* Ag<sub>2</sub>B<sub>2</sub>S<sub>3</sub>Se (space group C2, monoclinic): HSE lattice constant a 10.12 Å, lattice constant b 5.478 Å, unit-cell parameter c 5.677 Å, density 5.101 g/cc, average nearest-neighbor distance 2.108 Å, lattice angle β of the conventional cell 121.4 degrees